Computed values

DFT (PBE) predicts that the iron aluminum gallium fluoride FeAlGaF9 in #156 (remark: doubtful) has a directional harmonic mean hole mass ⟨1/mh*⟩⁻¹ of 2.071 m_0. DFT (PBE) predicts that Ta2O5 (tantalum pentoxide) in #55 (remark: doubtful) has a directional harmonic mean hole mass ⟨1/mh*⟩⁻¹ of 5.249 m_0. rSCAN gives Ba2ZrTiO6 in P4mm (remark: doubtful) a directional harmonic mean hole mass ⟨1/mh*⟩⁻¹ of 1.247 m_0. PBE+D3(BJ) gives a 2D sheet of In4Ga2Se5S in #8 (2 layers) a directional harmonic mean hole mass ⟨1/mh*⟩⁻¹ of 2.554 m_0. PBE+rVV10L predicts that Ge2BiSbSe5 in #8 (remark: doubtful: the gap is so narrow that the bands may be inverted) has a directional harmonic mean hole mass ⟨1/mh*⟩⁻¹ of 0.248 m_0. DFT (PBE) predicts that BaPbSr2Ti4O12 in #123 (remark: doubtful) has a directional harmonic mean hole mass ⟨1/mh*⟩⁻¹ of 1.290 m_0. DFT (PBE) predicts that NaLiZrMoO6 in R3 (remark: doubtful) has a directional harmonic mean hole mass ⟨1/mh*⟩⁻¹ of 3.212 m_0. DFT (PBE) predicts that the lithium silver fluoride Li3AgF4 in #229 (remark: doubtful) has a directional harmonic mean hole mass ⟨1/mh*⟩⁻¹ of 1.207 m_0. LDA (VWN) gives a 2D sheet of Tl2O (thallium(I) oxide) in #166 (2 layers) a directional harmonic mean hole mass ⟨1/mh*⟩⁻¹ of 0.252 m_0. DFT (PBE) gives Y4CaCdSe8 in F-43m a directional harmonic mean hole mass ⟨1/mh*⟩⁻¹ of 0.518 m_0 and a ΔH_mix relative to Y2CaSe4 (Fd-3m) and Y2CdSe4 (Fd-3m) of 1.412 meV per atom. PBEsol+D3(BJ) predicts that Bi2Sb4Se6Te3 in #12 (remark: doubtful: the gap is so narrow that the bands may be inverted) has a directional harmonic mean hole mass ⟨1/mh*⟩⁻¹ of 0.100 m_0. DFT (PBEsol) predicts that Mg2SnGeO6 in R3 (remark: doubtful) has a directional harmonic mean hole mass ⟨1/mh*⟩⁻¹ of 1.937 m_0. DFT (PBEsol) predicts that the silver hafnium nitride AgHf2N3 in #166 (remark: doubtful) has a directional harmonic mean hole mass ⟨1/mh*⟩⁻¹ of 1.713 m_0. DFT (r2SCAN) gives InGa2P2As in #8 a directional harmonic mean hole mass ⟨1/mh*⟩⁻¹ of 0.182 m_0. DFT (PBEsol) gives RbAuI2Br in #2 (remark: doubtful: the gap is so narrow that the bands may be inverted) a directional harmonic mean hole mass ⟨1/mh*⟩⁻¹ of 0.182 m_0. DFT (LDA) predicts that the magnesium cadmium zinc oxide MgCdZn2O4 in #156 has a directional harmonic mean hole mass ⟨1/mh*⟩⁻¹ of 0.641 m_0, an arithmetic mean of the Voigt and Reuss shear moduli of 32.48 GPa, an E_VRH of 90.34 GPa, a c11 of 180.8 GPa and a c12 of 110.6 GPa.